DFT results

When a sheet of PbBr2 [Cmce] (3 layers) is calculated with HSE06@PBE, the ionization potential is 7.5 eV. When Pb3CdS4 [R-3m] is calculated with HSE, the calculated band gap is 1.1 eV. We ran SCAN on a neutral S-on-Se antisite (site 4 of 4) in Pt3TeSSe4 [Cm] (27-atom cell, from the pure elements) (remark: doubtful: it includes the strain energy of another functional's geometry) and found that its formation energy is 0.0 eV. We ran revPBE on NiAl5 [Cmmm] (remark: doubtful: it includes the strain energy of another functional's geometry) and found that its formation energy is -0.2 eV/atom. We ran r²SCAN on the LaYO3(11-20) surface [P-3m1] (3.8 Å film) and found that its electron affinity is 1.2 eV. When In2GaSe3 [P1] is calculated with PET-MAD-S 1.6+D3(BJ) (machine-learned potential), the bulk modulus is 31 GPa. We ran GGA-PBEsol on N substituting for O (next to 1 Ge and 2 Si) in GeSiO4 [Pmn21] (6.25% N) and found that its lattice constant a is 2.796 Å, its lattice constant b is 8.667 Å, its lattice constant c is 4.309 Å, its mean distance from the doped site to its 3 nearest neighbours is 1.854 Å and its change in volume per atom is 0.800 %. We ran GGA-PBE on a (001)-oriented film of HfC (about 12 Å thick) and found that its lattice constant a is 3.286 Å, its mean distance to the nearest neighbour is 2.280 Å and its height between the outermost atoms is 9.333 Å. We ran r²SCAN+SOC on TiTaAl4 [Amm2] (remark: doubtful: it includes the strain energy of another functional's geometry) and found that its formation energy is -0.4 eV/atom. We ran GGA-PBE on the NbPt2(010) surface [Immm] (8.0 Å film) and found that its work function is 4.6 eV. We ran GGA-PBEsol on the β-KBiS2(10-10) surface (7.2 Å film) and found that its electron affinity is 4.2 eV. We ran HSE on TaMo2ReS8 [Pmm2] and found that its calculated widest gap near the Fermi level is 1.114 eV and its calculated gap between filled and empty levels is 1.114 eV.